1. α-alumina (R-3c), V(O)–Ge(Al) pair, charge 0, spin 1/2, about C1 symmetry, nucleus: Al with 5 O at 1.85 to 1.97 Å, 2.91 Å from the atom with the most spin: PBEsol on HSE06 geometries (remark: the isotropic part lacks core polarization) ²⁷Al isotropic hyperfine coupling constant 310 MHz, axial hyperfine coupling constant b of ²⁷Al with A∥ = a + 2b 15.2 MHz
2. wurtzite AlN (P63mc), vacancy of Al next to interstitial H, charge +1, spin 3/2, about Cs symmetry, nucleus: Al with 4 N at 1.87 to 1.90 Å, 1.9 Å from the atom with the most spin, mean of 2 alike: PBEsol on HSE06 geometries (remark: a state with opposed spins is lower; the ground state is unsure; the isotropic part lacks core polarization) ²⁷Al isotropic hyperfine coupling constant -7.75 MHz, axial hyperfine coupling constant b of ²⁷Al with A∥ = a + 2b 0.40 MHz